Relaxed structures from a DFT study of HBr adsorbed on α-cristobalite SiO2(101) with 4.9 OCH3 per nm²

They can include metastable forms and reference structures, such as a clean host or a free molecule. Learned potentials proposed many of the starting structures, and made any amorphous part.

A slab (BrC8H33O64Si32), relaxed in r2SCAN+rVV10 with the first 40 atoms held:
138
Lattice="12.8567 0 0 -2.0524 12.6918 0 0 0 27" pbc="T T F"
H 7.08 2.814 5
H 3.353 5.987 5
H -0.375 9.16 5
H 8.755 12.333 5
H 1.73 0.184 5.474
H 10.859 3.357 5.474
H 7.132 6.53 5.474
H 3.405 9.703 5.474
O 5.86 1.102 6.332
O 2.133 4.275 6.332
O 11.262 7.448 6.332
O 7.535 10.621 6.332
Si 6.589 2.542 6.355
Si 2.862 5.715 6.355
Si -0.866 8.888 6.355
Si 8.264 12.061 6.355
Si 2.254 0.294 6.843
O 9.267 0.518 6.773
Si 11.383 3.467 6.843
O 5.539 3.691 6.773
Si 7.656 6.64 6.843
O 1.812 6.864 6.773
Si 3.929 9.813 6.843
O 10.941 10.037 6.773
O 0 2.816 6.898
O 9.129 5.989 6.898
O 5.402 9.162 6.898
O 1.675 12.335 6.898
Si 5.232 0.017 7.345
O 2.383 1.84 7.29
Si 1.505 3.19 7.345
O 11.512 5.013 7.29
Si 10.634 6.363 7.345
O 7.785 8.186 7.29
Si 6.907 9.536 7.345
O 4.058 11.358 7.29
O 7.806 2.577 7.414
O 4.078 5.75 7.414
O 0.351 8.923 7.414
O 9.48 12.096 7.414
Si 9.105 1.719 7.844
Si 5.374 4.89 7.842
Si 1.649 8.064 7.844
Si 10.78 11.237 7.845
O 10.407 2.675 7.865
O 6.678 5.846 7.866
O 2.953 9.02 7.865
O -0.775 12.194 7.865
O 5.273 0.651 8.834
O 1.531 3.837 8.824
O 10.669 6.999 8.83
O 6.917 10.171 8.834
O 8.919 1.119 9.33
O 5.165 4.27 9.316
O 1.455 7.464 9.328
O 10.595 10.631 9.329
Si 4.711 0.392 10.324
O 0.225 2.145 10.31
Si 0.977 3.575 10.316
O 9.361 5.314 10.325
Si 10.12 6.74 10.325
Si 6.39 9.902 10.334
O 1.912 11.652 10.313
O 5.635 8.476 10.353
O 3.678 1.555 10.74
O -0.051 4.74 10.74
O 9.09 7.909 10.738
Si 9.543 1.294 10.812
O 7.27 3.756 10.849
Si 5.802 4.425 10.792
Si 2.082 7.622 10.809
Si -1.639 10.8 10.813
O 5.353 11.056 10.788
O 11.008 0.627 10.905
O 3.551 6.955 10.878
O -0.169 10.139 10.906
O 9.673 2.849 11.223
O 5.959 5.984 11.183
O 2.233 9.18 11.216
O -1.5 12.36 11.206
Si 12.526 1.017 11.32
Si 8.766 4.185 11.306
Si 5.063 7.319 11.322
Si 1.347 10.527 11.321
O 5.929 0.436 11.394
O 2.207 3.622 11.36
O 11.335 6.788 11.386
O 7.625 9.965 11.37
O 8.552 0.533 11.837
Si 3.488 2.757 11.813
O 4.824 3.68 11.839
Si -0.226 5.933 11.825
O 1.099 6.869 11.841
Si 8.914 9.105 11.817
O 10.236 10.042 11.846
Si 5.184 12.291 11.815
O -0.222 1.614 12.818
O 8.783 4.797 12.804
O 1.461 11.139 12.816
O 5.138 7.846 12.851
O 3.176 2.231 13.305
O -0.5 5.403 13.322
O 8.613 8.573 13.311
O 4.941 11.779 13.354
H 5.82 9.891 13.462
H 0.674 3.731 13.722
H 9.715 6.858 13.741
H 4.417 0.634 13.796
H 6.538 6.622 13.782
H 0.919 0.248 13.89
H 7.419 3.649 13.887
C 8.455 3.998 13.939
H 2.44 9.659 13.9
H 6.887 11.249 13.922
C -0.008 0.82 13.981
H 9.117 3.132 14.013
C 5.544 7.039 13.955
C 1.6 10.352 13.994
C 5.87 10.855 13.965
H 12.012 0.135 14.148
C 4.167 1.64 14.144
C 0.485 4.733 14.109
H 1.423 5.296 14.122
H 4.831 6.227 14.126
C 9.577 7.877 14.106
H 10.539 8.396 14.095
H 5.072 2.25 14.169
H 0.686 9.784 14.194
H 6.995 0.261 14.607
H 0.071 1.496 14.832
H 8.576 4.614 14.83
H 5.574 7.679 14.837
H 1.787 11.03 14.826
H 5.57 10.745 15.005
H 0.1 4.662 15.126
H 9.2 7.85 15.128
H 3.759 1.58 15.153
Br 7.215 1.002 15.854

A slab (BrC8H33O64Si32), relaxed in r2SCAN+rVV10 with the first 40 atoms held:
138
Lattice="12.8567 0 0 -2.0524 12.6918 0 0 0 27" pbc="T T F"
H 7.08 2.814 5
H 3.353 5.987 5
H -0.375 9.16 5
H 8.755 12.333 5
H 1.73 0.184 5.474
H 10.859 3.357 5.474
H 7.132 6.53 5.474
H 3.405 9.703 5.474
O 5.86 1.102 6.332
O 2.133 4.275 6.332
O 11.262 7.448 6.332
O 7.535 10.621 6.332
Si 6.589 2.542 6.355
Si 2.862 5.715 6.355
Si -0.866 8.888 6.355
Si 8.264 12.061 6.355
Si 2.254 0.294 6.843
O 9.267 0.518 6.773
Si 11.383 3.467 6.843
O 5.539 3.691 6.773
Si 7.656 6.64 6.843
O 1.812 6.864 6.773
Si 3.929 9.813 6.843
O 10.941 10.037 6.773
O 0 2.816 6.898
O 9.129 5.989 6.898
O 5.402 9.162 6.898
O 1.675 12.335 6.898
Si 5.232 0.017 7.345
O 2.383 1.84 7.29
Si 1.505 3.19 7.345
O 11.512 5.013 7.29
Si 10.634 6.363 7.345
O 7.785 8.186 7.29
Si 6.907 9.536 7.345
O 4.058 11.358 7.29
O 7.806 2.577 7.414
O 4.078 5.75 7.414
O 0.351 8.923 7.414
O 9.48 12.096 7.414
Si 9.106 1.718 7.848
Si 5.376 4.893 7.841
Si 1.647 8.063 7.841
Si 10.778 11.237 7.844
O 10.407 2.675 7.865
O 6.68 5.846 7.867
O 2.951 9.019 7.866
O -0.775 12.193 7.865
O 5.246 0.652 8.834
O 1.546 3.824 8.834
O 10.663 7.005 8.827
O 6.947 10.174 8.829
O 8.926 1.121 9.337
O 5.169 4.293 9.325
O 1.441 7.441 9.315
O 10.583 10.631 9.325
Si 4.722 0.369 10.333
O 0.254 2.124 10.317
Si 0.995 3.559 10.328
O 9.413 5.288 10.333
Si 10.132 6.734 10.325
O 5.663 8.461 10.306
Si 6.405 9.896 10.323
O 1.915 11.636 10.342
O 5.361 11.049 10.748
Si 9.544 1.275 10.826
O 3.684 1.518 10.796
O 7.281 3.784 10.842
Si 5.815 4.453 10.796
O -0.036 4.718 10.756
O 3.559 6.926 10.832
Si 2.09 7.592 10.785
O 9.087 7.883 10.755
Si -1.64 10.782 10.804
O 11.021 0.627 10.912
O -0.17 10.116 10.864
O 5.953 6.001 11.229
O 2.243 9.151 11.18
O -1.492 12.338 11.214
Si 12.541 1.001 11.324
O 9.659 2.826 11.258
Si 8.781 4.181 11.316
Si 5.055 7.346 11.294
Si 1.34 10.482 11.312
O 5.958 0.425 11.368
O 2.221 3.604 11.389
O 11.367 6.801 11.362
O 7.621 9.944 11.383
O 8.57 0.487 11.845
Si 3.52 2.759 11.816
O 4.845 3.682 11.835
Si -0.216 5.927 11.823
O 1.125 6.842 11.84
Si 8.914 9.086 11.829
O 10.24 10.021 11.837
Si 5.19 12.251 11.82
O -0.184 1.606 12.819
O 8.788 4.813 12.805
O 5.073 7.972 12.786
O 1.408 11.012 12.841
O -0.521 5.418 13.32
O 8.64 8.567 13.33
O 4.886 11.727 13.317
O 3.278 2.256 13.358
H 4.127 0.354 13.461
H 9.766 6.865 13.746
H 6.007 10.023 13.74
H 0.687 3.793 13.799
H 2.8 9.793 13.789
H 0.783 0.116 13.899
H 5.217 1.693 13.921
H 7.214 3.954 13.863
C 8.294 4.115 13.942
H 3.697 6.851 13.882
C 4.736 7.189 13.929
C 1.8 10.202 13.947
C -0.052 0.815 13.994
C 4.193 1.316 13.966
H 5.388 6.315 14.011
H 8.794 3.149 14.056
C 0.465 4.805 14.148
C 9.621 7.883 14.111
H 10.578 8.412 14.088
H 1.09 9.384 14.103
C 5.851 11.036 14.113
H 6.807 11.568 14.117
H 11.887 0.254 14.194
H 1.385 5.394 14.16
H 3.325 3.437 14.592
H 0.14 1.489 14.828
H 8.495 4.726 14.821
H 4.867 7.812 14.813
H 1.81 10.838 14.833
H 3.894 1.21 15.007
H 9.258 7.853 15.139
H 5.465 10.995 15.132
H 0.068 4.756 15.161
Br 3.592 4.192 15.823

A slab (BrC8H33O64Si32), relaxed in r2SCAN+rVV10 with the first 40 atoms held:
138
Lattice="12.8567 0 0 -2.0524 12.6918 0 0 0 27" pbc="T T F"
H 7.08 2.814 5
H 3.353 5.987 5
H -0.375 9.16 5
H 8.755 12.333 5
H 1.73 0.184 5.474
H 10.859 3.357 5.474
H 7.132 6.53 5.474
H 3.405 9.703 5.474
O 5.86 1.102 6.332
O 2.133 4.275 6.332
O 11.262 7.448 6.332
O 7.535 10.621 6.332
Si 6.589 2.542 6.355
Si 2.862 5.715 6.355
Si -0.866 8.888 6.355
Si 8.264 12.061 6.355
Si 2.254 0.294 6.843
O 9.267 0.518 6.773
Si 11.383 3.467 6.843
O 5.539 3.691 6.773
Si 7.656 6.64 6.843
O 1.812 6.864 6.773
Si 3.929 9.813 6.843
O 10.941 10.037 6.773
O 0 2.816 6.898
O 9.129 5.989 6.898
O 5.402 9.162 6.898
O 1.675 12.335 6.898
Si 5.232 0.017 7.345
O 2.383 1.84 7.29
Si 1.505 3.19 7.345
O 11.512 5.013 7.29
Si 10.634 6.363 7.345
O 7.785 8.186 7.29
Si 6.907 9.536 7.345
O 4.058 11.358 7.29
O 7.806 2.577 7.414
O 4.078 5.75 7.414
O 0.351 8.923 7.414
O 9.48 12.096 7.414
Si 9.103 1.716 7.84
Si 5.379 4.892 7.849
Si 1.648 8.066 7.841
Si 10.778 11.237 7.844
O 10.404 2.674 7.867
O 6.681 5.848 7.864
O 2.955 9.017 7.867
O -0.776 12.193 7.865
O 5.27 0.662 8.826
O 1.535 3.827 8.831
O 10.653 6.978 8.841
O 6.942 10.175 8.829
O 8.9 1.082 9.309
O 5.208 4.306 9.343
O 1.425 7.482 9.326
O 10.582 10.634 9.328
Si 4.707 0.38 10.312
O 0.178 2.143 10.286
Si 0.964 3.556 10.315
Si 10.115 6.75 10.343
O 5.706 8.456 10.34
Si 6.407 9.91 10.327
O 1.909 11.637 10.272
O 9.342 5.33 10.401
O 3.666 1.535 10.735
O -0.054 4.734 10.738
O 5.353 11.058 10.741
Si 9.524 1.244 10.788
Si 5.782 4.467 10.849
O 3.541 6.976 10.823
Si 2.07 7.635 10.798
O 9.101 7.93 10.753
Si -1.643 10.806 10.806
O 10.992 0.582 10.882
O -0.177 10.136 10.879
O 7.261 3.823 10.977
O 9.678 2.814 11.143
O 2.211 9.183 11.245
O -1.495 12.369 11.195
Si 12.501 1.005 11.295
Si 8.796 4.146 11.343
O 5.904 6.016 11.285
Si 5.03 7.375 11.325
Si 1.332 10.541 11.303
O 5.918 0.412 11.38
O 2.169 3.566 11.387
O 11.346 6.793 11.389
O 7.631 9.994 11.379
O 8.535 0.514 11.831
Si 3.477 2.725 11.821
O 4.785 3.678 11.837
Si -0.216 5.932 11.817
O 1.111 6.859 11.839
Si 8.915 9.129 11.831
Si 5.165 12.255 11.818
O 10.24 10.063 11.856
O 12.58 1.612 12.796
O 4.989 8.034 12.8
O 1.406 11.202 12.778
O 8.951 4.588 12.916
O 3.202 2.184 13.316
O -0.49 5.4 13.317
O 8.618 8.594 13.322
O 4.894 11.722 13.317
H 10.607 3.446 13.475
H 0.683 3.729 13.728
H 9.779 6.906 13.702
H 3.118 7.899 13.686
H 4.527 0.643 13.773
C 4.142 7.546 13.837
H 6.034 10.037 13.767
H 1.008 0.407 13.894
C -0.002 0.818 13.948
C 9.657 3.783 13.884
H 7.628 5.07 13.872
H 4.147 6.454 13.879
H 12.133 0.001 14.046
H 1.059 9.511 13.958
C 1.568 10.48 13.992
C 4.221 1.622 14.146
C 0.496 4.735 14.107
H 1.435 5.295 14.111
C 9.566 7.891 14.122
C 5.888 11.064 14.107
H 6.841 11.598 14.06
H 5.09 2.284 14.193
H 9.043 2.928 14.171
H 10.502 8.453 14.201
H 2.631 10.325 14.188
H -0.079 1.466 14.822
H 9.835 4.414 14.753
H 4.52 7.928 14.785
H 1.137 11.074 14.798
Br 6.667 5.222 14.967
H 3.804 1.515 15.147
H 0.114 4.676 15.126
H 9.132 7.769 15.113
H 5.536 11.06 15.139

A slab (BrC8H33O64Si32), relaxed in r2SCAN+rVV10 with the first 40 atoms held:
138
Lattice="12.8567 0 0 -2.0524 12.6918 0 0 0 27" pbc="T T F"
H 7.08 2.814 5
H 3.353 5.987 5
H -0.375 9.16 5
H 8.755 12.333 5
H 1.73 0.184 5.474
H 10.859 3.357 5.474
H 7.132 6.53 5.474
H 3.405 9.703 5.474
O 5.86 1.102 6.332
O 2.133 4.275 6.332
O 11.262 7.448 6.332
O 7.535 10.621 6.332
Si 6.589 2.542 6.355
Si 2.862 5.715 6.355
Si -0.866 8.888 6.355
Si 8.264 12.061 6.355
Si 2.254 0.294 6.843
O 9.267 0.518 6.773
Si 11.383 3.467 6.843
O 5.539 3.691 6.773
Si 7.656 6.64 6.843
O 1.812 6.864 6.773
Si 3.929 9.813 6.843
O 10.941 10.037 6.773
O 0 2.816 6.898
O 9.129 5.989 6.898
O 5.402 9.162 6.898
O 1.675 12.335 6.898
Si 5.232 0.017 7.345
O 2.383 1.84 7.29
Si 1.505 3.19 7.345
O 11.512 5.013 7.29
Si 10.634 6.363 7.345
O 7.785 8.186 7.29
Si 6.907 9.536 7.345
O 4.058 11.358 7.29
O 7.806 2.577 7.414
O 4.078 5.75 7.414
O 0.351 8.923 7.414
O 9.48 12.096 7.414
Si 9.103 1.716 7.84
Si 5.379 4.892 7.849
Si 1.648 8.066 7.841
Si 10.778 11.237 7.845
O 10.404 2.675 7.867
O 6.681 5.849 7.864
O 2.954 9.017 7.867
O -0.776 12.193 7.865
O 5.27 0.662 8.826
O 1.535 3.828 8.83
O 10.653 6.979 8.84
O 6.941 10.174 8.829
O 8.901 1.081 9.309
O 5.21 4.305 9.343
O 1.424 7.481 9.325
O 10.584 10.634 9.328
Si 4.707 0.383 10.313
O 0.177 2.146 10.287
Si 0.964 3.558 10.315
Si 10.115 6.752 10.344
O 5.704 8.462 10.35
Si 6.408 9.914 10.329
O 1.909 11.641 10.276
O 9.341 5.334 10.403
O 3.667 1.539 10.733
O -0.053 4.737 10.737
O 5.355 11.064 10.74
Si 9.526 1.247 10.787
Si 5.783 4.468 10.849
O 3.541 6.974 10.819
Si 2.071 7.635 10.795
O 9.102 7.934 10.752
Si -1.641 10.808 10.806
O 10.993 0.583 10.884
O -0.175 10.138 10.879
O 7.261 3.824 10.978
O 9.681 2.818 11.138
O 2.214 9.184 11.24
O -1.493 12.371 11.193
Si 12.502 1.006 11.296
Si 8.797 4.147 11.343
O 5.906 6.018 11.283
Si 5.028 7.374 11.327
Si 1.335 10.54 11.305
O 5.919 0.417 11.381
O 2.169 3.568 11.388
O 11.347 6.796 11.389
O 7.633 9.999 11.378
O 8.535 0.521 11.833
Si 3.477 2.727 11.821
O 4.784 3.681 11.837
Si -0.215 5.935 11.816
O 1.112 6.862 11.839
Si 8.916 9.132 11.831
Si 5.166 12.261 11.818
O 10.242 10.065 11.856
O 12.582 1.612 12.797
O 4.98 8.023 12.807
O 1.409 11.192 12.783
O 8.953 4.585 12.917
O 3.203 2.185 13.315
O -0.49 5.403 13.316
O 8.619 8.597 13.321
O 4.895 11.725 13.316
H 10.614 3.448 13.47
H 0.676 3.727 13.727
H 9.77 6.903 13.703
H 3.112 7.854 13.694
H 4.525 0.642 13.773
C 4.14 7.51 13.838
H 6.021 10.032 13.768
H 0.992 0.386 13.893
C -0.011 0.815 13.95
C 9.663 3.78 13.881
H 7.633 5.06 13.877
H 4.158 6.418 13.863
H 1.086 9.504 13.973
C 1.611 10.465 13.988
H 6.845 11.586 14.049
H 12.11 0.012 14.051
C 4.222 1.622 14.145
C 0.496 4.735 14.105
H 1.438 5.29 14.104
C 9.566 7.892 14.12
H 2.678 10.294 14.142
C 5.886 11.062 14.104
H 5.092 2.282 14.19
H 9.052 2.921 14.166
H 10.506 8.448 14.192
H -0.072 1.466 14.822
H 9.839 4.408 14.752
H 4.516 7.882 14.791
H 1.221 11.064 14.812
Br 6.675 5.207 14.976
H 3.806 1.518 15.147
H 0.117 4.68 15.125
H 9.136 7.776 15.114
H 5.54 11.067 15.138

A slab (BrC8H33O64Si32), relaxed in r2SCAN+rVV10 with the first 40 atoms held:
138
Lattice="12.8567 0 0 -2.0524 12.6918 0 0 0 27" pbc="T T F"
H 7.08 2.814 5
H 3.353 5.987 5
H -0.375 9.16 5
H 8.755 12.333 5
H 1.73 0.184 5.474
H 10.859 3.357 5.474
H 7.132 6.53 5.474
H 3.405 9.703 5.474
O 5.86 1.102 6.332
O 2.133 4.275 6.332
O 11.262 7.448 6.332
O 7.535 10.621 6.332
Si 6.589 2.542 6.355
Si 2.862 5.715 6.355
Si -0.866 8.888 6.355
Si 8.264 12.061 6.355
Si 2.254 0.294 6.843
O 9.267 0.518 6.773
Si 11.383 3.467 6.843
O 5.539 3.691 6.773
Si 7.656 6.64 6.843
O 1.812 6.864 6.773
Si 3.929 9.813 6.843
O 10.941 10.037 6.773
O 0 2.816 6.898
O 9.129 5.989 6.898
O 5.402 9.162 6.898
O 1.675 12.335 6.898
Si 5.232 0.017 7.345
O 2.383 1.84 7.29
Si 1.505 3.19 7.345
O 11.512 5.013 7.29
Si 10.634 6.363 7.345
O 7.785 8.186 7.29
Si 6.907 9.536 7.345
O 4.058 11.358 7.29
O 7.806 2.577 7.414
O 4.078 5.75 7.414
O 0.351 8.923 7.414
O 9.48 12.096 7.414
Si 9.104 1.717 7.842
Si 5.378 4.893 7.846
Si 1.648 8.064 7.841
Si 10.779 11.237 7.845
O 10.406 2.674 7.866
O 6.68 5.849 7.865
O 2.953 9.018 7.866
O -0.776 12.194 7.865
O 5.264 0.655 8.83
O 1.533 3.827 8.83
O 10.663 6.994 8.833
O 6.936 10.169 8.833
O 8.904 1.098 9.317
O 5.202 4.303 9.339
O 1.429 7.462 9.32
O 10.588 10.636 9.33
Si 4.697 0.397 10.318
O 0.191 2.155 10.313
Si 0.967 3.573 10.319
O 9.328 5.334 10.342
Si 10.104 6.752 10.326
O 5.638 8.481 10.335
Si 6.381 9.915 10.326
O 1.877 11.667 10.309
O 3.67 1.57 10.726
O -0.054 4.75 10.732
O 9.086 7.934 10.729
O 5.349 11.085 10.737
Si 9.523 1.272 10.798
Si 5.792 4.474 10.834
Si 2.061 7.631 10.796
Si -1.653 10.81 10.815
O 10.99 0.605 10.896
O 3.525 6.957 10.85
O -0.188 10.141 10.913
O 7.265 3.825 10.965
O 9.676 2.837 11.166
O 2.218 9.189 11.193
O -1.506 12.372 11.205
Si 12.5 1.015 11.313
Si 8.799 4.181 11.337
O 5.91 6.027 11.265
Si 5.015 7.375 11.329
Si 1.331 10.533 11.316
O 5.91 0.433 11.384
O 2.181 3.605 11.385
O 11.319 6.79 11.39
O 7.596 9.968 11.391
O 8.529 0.538 11.837
Si 3.481 2.755 11.817
O 4.803 3.694 11.845
Si -0.235 5.941 11.817
O 1.082 6.886 11.842
Si 8.897 9.118 11.819
O 10.212 10.066 11.849
Si 5.161 12.28 11.818
O 12.585 1.609 12.819
O 5.029 8.03 12.812
O 1.443 11.12 12.822
O 8.959 4.706 12.864
O 3.199 2.204 13.307
O -0.504 5.399 13.315
O 8.625 8.561 13.311
O 4.89 11.748 13.317
H 4.712 7.478 13.541
H 10.397 3.425 13.66
H 0.648 3.717 13.737
H 9.788 6.888 13.732
H 4.398 0.568 13.767
H 6.362 4.391 13.849
H 6.047 10.082 13.783
H 0.966 0.329 13.888
C 9.455 3.904 13.933
H 2.721 9.858 13.864
C -0.014 0.804 13.966
H 1.446 5.275 14.049
H 6.729 6.139 13.973
C 1.734 10.315 13.961
H 12.074 0.034 14.088
C 4.191 1.58 14.119
H 5.121 2.157 14.114
C 0.494 4.738 14.093
C 9.619 7.904 14.096
H 10.564 8.453 14.073
H 0.98 9.533 14.093
C 5.885 11.108 14.117
H 6.831 11.655 14.075
H 8.727 3.136 14.213
C 6.371 5.259 14.497
H -0.025 1.458 14.838
H 9.629 4.562 14.785
H 1.727 10.966 14.835
Br 4.511 5.588 15.011
H 3.807 1.543 15.139
H 0.145 4.715 15.126
H 9.255 7.867 15.123
H 5.524 11.101 15.146
H 6.923 5.078 15.412

A slab (C8H32O64Si32), relaxed in r2SCAN+rVV10 with the first 40 atoms held:
136
Lattice="12.8567 0 0 -2.0524 12.6918 0 0 0 27" pbc="T T F"
H 7.08 2.814 5
H 3.353 5.987 5
H -0.375 9.16 5
H 8.755 12.333 5
H 1.73 0.184 5.474
H 10.859 3.357 5.474
H 7.132 6.53 5.474
H 3.405 9.703 5.474
O 5.86 1.102 6.332
O 2.133 4.275 6.332
O 11.262 7.448 6.332
O 7.535 10.621 6.332
Si 6.589 2.542 6.355
Si 2.862 5.715 6.355
Si -0.866 8.888 6.355
Si 8.264 12.061 6.355
Si 2.254 0.294 6.843
O 9.267 0.518 6.773
Si 11.383 3.467 6.843
O 5.539 3.691 6.773
Si 7.656 6.64 6.843
O 1.812 6.864 6.773
Si 3.929 9.813 6.843
O 10.941 10.037 6.773
O 0 2.816 6.898
O 9.129 5.989 6.898
O 5.402 9.162 6.898
O 1.675 12.335 6.898
Si 5.232 0.017 7.345
O 2.383 1.84 7.29
Si 1.505 3.19 7.345
O 11.512 5.013 7.29
Si 10.634 6.363 7.345
O 7.785 8.186 7.29
Si 6.907 9.536 7.345
O 4.058 11.358 7.29
O 7.806 2.577 7.414
O 4.078 5.75 7.414
O 0.351 8.923 7.414
O 9.48 12.096 7.414
Si 9.104 1.718 7.844
Si 5.377 4.891 7.844
Si 1.65 8.064 7.844
Si 10.779 11.237 7.844
O 10.407 2.674 7.865
O 6.679 5.848 7.865
O 2.952 9.021 7.865
O -0.775 12.193 7.865
O 5.26 0.654 8.83
O 1.533 3.826 8.831
O 10.661 6.999 8.831
O 6.934 10.173 8.83
O 8.91 1.114 9.327
O 5.184 4.288 9.327
O 1.457 7.462 9.328
O 10.584 10.635 9.327
Si 4.69 0.407 10.319
O 0.188 2.16 10.319
Si 0.963 3.579 10.319
O 9.317 5.334 10.319
Si 10.092 6.752 10.319
O 5.59 8.507 10.32
Si 6.365 9.925 10.319
O 1.864 11.68 10.318
O 3.67 1.587 10.724
O -0.057 4.76 10.724
O 9.072 7.933 10.725
O 5.345 11.106 10.725
Si 9.519 1.291 10.814
Si 5.792 4.465 10.815
Si 2.064 7.639 10.815
Si -1.663 10.811 10.814
O 10.984 0.623 10.918
O 7.257 3.797 10.921
O 3.53 6.971 10.921
O -0.198 10.142 10.917
O 9.668 2.853 11.199
O 5.94 6.027 11.2
O 2.211 9.201 11.203
O -1.515 12.373 11.201
Si 12.501 1.022 11.322
Si 8.775 4.194 11.323
Si 5.047 7.368 11.324
Si 1.318 10.542 11.322
O 5.902 0.445 11.387
O 2.174 3.616 11.387
O 11.303 6.789 11.387
O 7.577 9.963 11.386
O 8.52 0.55 11.844
Si 3.48 2.772 11.814
O 4.793 3.724 11.844
Si -0.247 5.945 11.814
O 1.066 6.896 11.844
Si 8.882 9.118 11.814
O 10.196 10.069 11.844
Si 5.155 12.292 11.814
O -0.248 1.607 12.829
O 8.887 4.776 12.831
O 5.159 7.952 12.831
O 1.425 11.13 12.828
O 3.205 2.222 13.308
O -0.522 5.396 13.308
O 8.605 8.57 13.308
O 4.878 11.743 13.308
H 4.385 0.559 13.724
H 0.657 3.732 13.724
H 9.782 6.904 13.719
H 6.055 10.077 13.72
H 10.158 3.478 13.84
H 6.404 6.634 13.847
H 1.001 0.306 13.861
H 2.644 9.809 13.869
C 0.032 0.801 13.969
C 9.192 3.973 13.967
C 5.448 7.148 13.97
C 1.686 10.323 13.972
H 12.111 0.046 14.118
C 4.199 1.568 14.096
H 5.136 2.131 14.09
H 8.417 3.219 14.135
C 0.472 4.741 14.095
H 1.41 5.303 14.089
H 4.658 6.41 14.141
C 9.596 7.911 14.096
H 10.534 8.473 14.095
H 0.892 9.585 14.121
C 5.868 11.084 14.096
H 6.807 11.647 14.095
H 0.062 1.458 14.838
H 9.242 4.632 14.833
H 5.509 7.81 14.834
H 1.726 10.982 14.839
H 3.823 1.514 15.118
H 0.098 4.688 15.118
H 9.218 7.853 15.117
H 5.49 11.027 15.117

A slab (C8H32O64Si32), relaxed in r2SCAN+rVV10 with the first 40 atoms held:
136
Lattice="12.8567 0 0 -2.0524 12.6918 0 0 0 27" pbc="T T F"
H 7.08 2.814 5
H 3.353 5.987 5
H -0.375 9.16 5
H 8.755 12.333 5
H 1.73 0.184 5.474
H 10.859 3.357 5.474
H 7.132 6.53 5.474
H 3.405 9.703 5.474
O 5.86 1.102 6.332
O 2.133 4.275 6.332
O 11.262 7.448 6.332
O 7.535 10.621 6.332
Si 6.589 2.542 6.355
Si 2.862 5.715 6.355
Si -0.866 8.888 6.355
Si 8.264 12.061 6.355
Si 2.254 0.294 6.843
O 9.267 0.518 6.773
Si 11.383 3.467 6.843
O 5.539 3.691 6.773
Si 7.656 6.64 6.843
O 1.812 6.864 6.773
Si 3.929 9.813 6.843
O 10.941 10.037 6.773
O 0 2.816 6.898
O 9.129 5.989 6.898
O 5.402 9.162 6.898
O 1.675 12.335 6.898
Si 5.232 0.017 7.345
O 2.383 1.84 7.29
Si 1.505 3.19 7.345
O 11.512 5.013 7.29
Si 10.634 6.363 7.345
O 7.785 8.186 7.29
Si 6.907 9.536 7.345
O 4.058 11.358 7.29
O 7.806 2.577 7.414
O 4.078 5.75 7.414
O 0.351 8.923 7.414
O 9.48 12.096 7.414
Si 9.104 1.718 7.844
Si 5.377 4.891 7.844
Si 1.65 8.064 7.844
Si 10.779 11.237 7.844
O 10.407 2.675 7.865
O 6.679 5.848 7.865
O 2.952 9.02 7.865
O -0.775 12.193 7.865
O 5.26 0.654 8.83
O 1.533 3.827 8.83
O 10.662 6.999 8.831
O 6.934 10.172 8.831
O 8.911 1.115 9.328
O 5.183 4.288 9.327
O 1.456 7.462 9.327
O 10.585 10.635 9.328
Si 4.689 0.407 10.319
O 0.186 2.162 10.318
Si 0.962 3.58 10.318
O 9.315 5.335 10.319
Si 10.091 6.753 10.319
O 5.588 8.508 10.321
Si 6.364 9.926 10.319
O 1.862 11.68 10.319
O 3.669 1.588 10.723
O -0.058 4.761 10.723
O 9.072 7.935 10.723
O 5.345 11.108 10.724
Si 9.518 1.293 10.815
Si 5.79 4.465 10.814
Si 2.063 7.639 10.814
Si -1.664 10.812 10.814
O 10.983 0.625 10.923
O 7.255 3.796 10.919
O 3.529 6.97 10.92
O -0.199 10.143 10.92
O 9.666 2.855 11.2
O 5.939 6.027 11.199
O 2.211 9.201 11.201
O -1.515 12.374 11.201
Si 12.501 1.024 11.323
Si 8.772 4.196 11.323
Si 5.046 7.368 11.323
Si 1.318 10.542 11.323
O 5.901 0.445 11.387
O 2.173 3.616 11.387
O 11.302 6.789 11.388
O 7.576 9.964 11.387
O 8.519 0.552 11.845
Si 3.479 2.773 11.814
O 4.791 3.724 11.844
Si -0.248 5.946 11.813
O 1.064 6.897 11.844
Si 8.882 9.119 11.814
O 10.195 10.071 11.844
Si 5.154 12.293 11.814
O -0.242 1.611 12.829
O 8.881 4.781 12.83
O 5.155 7.949 12.832
O 1.428 11.129 12.829
O 3.204 2.223 13.308
O -0.523 5.395 13.307
O 8.606 8.569 13.307
O 4.877 11.743 13.308
H 4.382 0.559 13.724
H 0.663 3.735 13.72
H 9.783 6.904 13.723
H 6.048 10.073 13.724
H 0.976 0.27 13.846
H 10.133 3.486 13.865
H 6.42 6.655 13.852
H 2.651 9.8 13.857
C 0.035 0.81 13.972
C 9.161 3.973 13.969
C 5.45 7.142 13.968
C 1.699 10.323 13.971
C 4.198 1.568 14.095
H 5.137 2.13 14.087
H 8.387 3.212 14.112
C 0.471 4.742 14.096
H 1.406 5.309 14.095
H 4.678 6.382 14.121
C 9.599 7.913 14.095
H 10.538 8.474 14.089
H 0.901 9.593 14.135
C 5.868 11.084 14.095
H 6.809 11.641 14.087
H 12.084 0.095 14.155
H 0.121 1.477 14.83
H 9.181 4.628 14.84
H 5.481 7.797 14.838
H 1.759 10.985 14.835
H 3.825 1.517 15.118
H 0.093 4.683 15.117
H 9.224 7.861 15.118
H 5.494 11.034 15.118
